1. fluorinated bixbyite-type Y2O3(111) with 3.1 F atoms/nm² in bridge sites, surface Y atom (bonded to 5 O, and to S of the adsorbate; 1.4 Å below the adsorbate-free surface's top heavy atom; one of 3 alike) beside reacted EtSH (split into C2H5S (on Y) and H (on O)), θ = 0.52 nm⁻²: r2SCAN ΔSCF on r2SCAN+rVV10 geometries (remark: its lab check passed, but had no case like this; its calibration, in a metal, may not carry over; other products may be lower; less sure for a transition metal in a compound) Y 3d5/2 core-level binding energy (CLBE, from the surface's pre-adsorption vacuum level, aligned to one measured peak) 161.27 eV